Calculated properties

## titanium disulfide (TiS2) (Pa-3, cubic)
r²SCAN+D3(BJ) results
ρ: 3.499 g cm⁻³
average nearest-neighbor distance: 2.446 angstrom
cell parameter a: 5.968 angstrom
minimum Ti–neighbor distance d_min: 2.446 angstrom
experimental value: TiS2 (C6, P-3m1): density = 3.27 g/cm³

## BaMn2PBi (I4mm, tetragonal)
PBEsol results
remark: not the ground state
ρ: 7.621 g cm⁻³
average nearest-neighbor distance: 2.540 angstrom
cell parameter a: 3.854 angstrom
lattice parameter c: 14.29 angstrom
mean distance between the bismuth site and the 4 closest atoms: 2.660 angstrom

## IrCo3 (Pm-3m)
r2SCAN results
ρ: 12.70 g cm⁻³
average nearest-neighbor distance: 2.574 angstrom
cell parameter a: 3.640 angstrom
mean distance between the cobalt site and the 12 closest atoms: 2.574 angstrom

## Cd2Zn2HgSTe4 (P1, triclinic), P1 order with 56% unlike pairs
HSE06 results
ρ: 5.992 g cm⁻³
average nearest-neighbor distance: 2.589 angstrom
cell parameter a: 7.654 angstrom
lattice constant b: 7.659 angstrom
lattice parameter c: 11.66 angstrom

## AuZrSb (Pnma, orthorhombic)
PBEsol results
ρ: 10.87 g cm⁻³
average nearest-neighbor distance: 2.811 angstrom
cell parameter a: 6.731 angstrom
lattice constant b: 4.042 angstrom
lattice parameter c: 9.212 angstrom
mean distance between the gold site and the 4 closest atoms: 2.776 angstrom

## Al4RuCoRh2 (R-3m, rhombohedral)
r2SCAN results
ρ: 7.714 g cm⁻³
average nearest-neighbor distance: 2.512 angstrom
cell parameter a: 4.161 angstrom
lattice parameter c: 20.40 angstrom
mean distance between the ruthenium site and the 14 closest atoms: 2.735 angstrom

## NiPd2WGe2 (P-4m2, tetragonal)
r2SCAN results
ρ: 11.16 g cm⁻³
average nearest-neighbor distance: 2.487 angstrom
cell parameter a: 3.637 angstrom
lattice parameter c: 6.760 angstrom
mean distance between the tungsten site and the 12 closest atoms: 2.742 angstrom

## Zn8Pb (I4/mmm)
r2SCAN results
ρ: 8.167 g cm⁻³
average nearest-neighbor distance: 2.635 angstrom
cell parameter a: 8.584 angstrom
lattice parameter c: 4.030 angstrom
mean distance between the zinc site and the 12 closest atoms: 2.845 angstrom

## TaZr2HfTe8 (C2/m, monoclinic)
r²SCAN+rVV10 results
ρ: 7.234 g cm⁻³
average nearest-neighbor distance: 2.863 angstrom
cell parameter a: 27.96 angstrom
lattice constant b: 3.906 angstrom
lattice parameter c: 6.769 angstrom
conventional-cell β: 104.0 degrees

## LaAu2Cu2 (I4/mmm)
r2SCAN results
ρ: 11.08 g cm⁻³
average nearest-neighbor distance: 2.701 angstrom
cell parameter a: 4.092 angstrom
lattice parameter c: 11.82 angstrom
mean distance between the copper site and the 8 closest atoms: 2.734 angstrom

## Mg4Hg2S2Te3Se (Cm, monoclinic)
r2SCAN results
ρ: 4.838 g cm⁻³
average nearest-neighbor distance: 2.593 angstrom
cell parameter a: 22.61 angstrom
lattice constant b: 4.368 angstrom
lattice parameter c: 7.550 angstrom
conventional-cell β: 109.4 degrees

## PbGe3S4 (Pmmm, orthorhombic)
PBEsol results
ρ: 5.517 g cm⁻³
average nearest-neighbor distance: 2.691 angstrom
cell parameter a: 3.865 angstrom
lattice constant b: 5.518 angstrom
lattice parameter c: 7.810 angstrom
mean distance between the lead site and the 6 closest atoms: 2.835 angstrom